DFT results

optB88-vdW run on SnV₃C₂Ge₂ (Pmm2, orthorhombic) (remark: doubtful: it includes the strain energy of another functional's geometry) finished: E_form = 0.4 eV/atom
HSE run on SrMg₃SnN₄ (Cm, monoclinic) finished: length of lattice vector a = 12.07 Å, cell length b = 3.444 Å, cell length c = 8.523 Å, calculated density = 4.398 g/cm3, average nearest-neighbor distance ⟨dNN⟩ = 2.117 Å, β angle of the conventional unit cell = 134.4 degrees
r²SCAN run on Pd₃In (R3̄m, rhombohedral) finished: atomic volume = 16 A^3/atom
PET-OMat-S (machine-learned potential) run on MgZrRuAu (P4mm, tetragonal) finished: atomic volume = 18 A^3/atom
SevenNet-l3i5 (machine-learned potential) run on Au4TeSe5 (I4/m) (remark: without LO-TO splitting) finished: highest optical phonon frequency at Γ = 173 cm^-1
HSE run on Ti₄WPd₃ (P4/mmm, tetragonal) finished: atomic volume = 16 A^3/atom
PBEsol+SOC run on La₂VNiO₆ (R3̄, rhombohedral) (remark: not the ground state) finished: net magnetization = 0.2 μB per atom
BEEF-vdW run on WRu₃Si₄ (R3, rhombohedral) finished: N(E) within ~0.2 eV of EF = 0.601 states/eV per atom
DD-RSH-CAM run on 2H-SiC (P6₃mc, hexagonal), -4.5% uniaxial strain along [0001], other dimensions held finished: calculated minimum vertical band gap = 5.012 eV [observed: unstrained SiC (3C, F-43m): smallest direct gap 6.0 eV (298 K)]
PET-OMat-S (machine-learned potential) run on K₂Au₂Se₃S (Amm2, orthorhombic), on the lattice of Rb2Au2Se3S (remark: without LO-TO splitting) finished: highest optical phonon frequency at Γ = 294 cm^-1
HISS run on CaLa₂Ga₃ (P4/mmm, tetragonal) finished: N(E) within ~0.2 eV of EF = 0.556 states/eV per atom
MS-B86bl run on MgBiS₂Br (C2/m, monoclinic) finished: atomic volume = 25 A^3/atom
GGA-PBEsol run on InB₃Sb₄ (Cm, monoclinic) finished: frequency of the lowest Γ-point optical mode (negative values denote imaginary frequencies) = 27.56 cm^-1
MS-B86bl run on Ti₂SnN (P6₃/mmc, hexagonal) finished: atomic volume = 14 A^3/atom
MACE-MPA-0 (machine-learned potential) run on Sr₂RhZn (R3m, rhombohedral) finished: elastic stiffness coefficient c44 = 6.70 GPa, Poisson's ratio (Hill) = 0.289, polycrystalline longitudinal sound velocity = 2.943 km/s, transverse elastic wave velocity in the polycrystal = 1.603 km/s, Debye temperature from elastic constants = 166.1 K
HSE run on Ga₅PBi₂Sb₂ (R3m, rhombohedral) finished: calculated band gap = 0.0 eV
GGA-PBEsol run on CsLiHfF₆ (P312, trigonal) finished: atomic volume = 18 A^3/atom
r²SCAN run on Ti₂CuPd₅ (I4/mmm, tetragonal) finished: E_form = -0.5 eV/atom
GGA-PBEsol run on Ba2CuIrGe6 (Amm2) finished: N(E) within ~0.2 eV of EF = 0.400 states/eV per atom, polycrystalline shear modulus in the Voigt-Reuss-Hill approximation = 42.71 GPa, Hill-averaged Young's modulus = 108.2 GPa, Poisson's ratio (Hill) = 0.267, polycrystalline longitudinal sound velocity = 4.163 km/s, transverse elastic wave velocity in the polycrystal = 2.348 km/s
TASK run on Ba₂MgS₂I₂ (I4/mmm, tetragonal) finished: hole effective mass (harmonic mean over directions) = 0.869 m_e
AM05 run on La2PtSi2Ge (Pmm2) finished: calculated band gap = 0.0 eV
HSE run on BaIrGe₃ (Fmm2, orthorhombic) finished: atomic volume = 21 A^3/atom
r²SCAN run on MgCuGa (P6̄2m, hexagonal), on the lattice of MgCuAl finished: 300 K lattice-scattering resistivity in the basal plane = 15.91 micro-ohm cm, c-axis ρe-ph at 300 K = 8.300 micro-ohm cm, total EPC strength λ = 0.438, mean free path of electrons at 300 K = 10.64 nm
r²SCAN run on CoPtCu₁₀ (C2/m, monoclinic), at 3 GPa finished: N(E) within ~0.4 eV of EF = 0.337 states/eV per atom, spin polarization ratio near the Fermi energy = -13.19 %, highest spin moment of any atom = 1.889 Bohr magnetons
DFT-LDA run on Hf₄Se₃S₅ (P3m1, trigonal) (remark: doubtful: it includes the strain energy of another functional's geometry) finished: E_form = -1.6 eV/atom
HSE run on MgAgGaTe₃ (Cm, monoclinic) finished: electron effective mass = 0.14 m_e
HLE17 run on L12 MnPt3 (Pm-3m), +0.8% biaxial strain in the (110) plane finished: net magnetization = 1.2 μB per atom [observed: unstrained MnPt3 (Cu3Au type, Pm-3m): saturation moment per atom 1.03 μB (77 K)]
optB88-vdW run on Ag2PdSn (P4/mmm) finished: N(E) within ~0.4 eV of EF = 0.397 states/eV per atom
MACE-MPA-0 (machine-learned potential) run on Ba₂PdAuP₂ (P6̄m2, hexagonal), at 4 GPa finished: atomic volume = 24 A^3/atom
r²SCAN run on BiInO3 (Pna21), +1.2% biaxial strain in the (001) plane (remark: doubtful: two programs disagree under PBEsol) finished: largest In–ligand distance in the first coordination shell = 2.252 Å
GGA-PBEsol run on MgLaY (Cmcm, orthorhombic) (remark: without LO-TO splitting) finished: highest optical phonon frequency at Γ = 208 cm^-1
r²SCAN run on CaScCu₂Pb₂ (P3̄m1, trigonal), +1% biaxial strain in the (0001) plane finished: atomic volume = 22 A^3/atom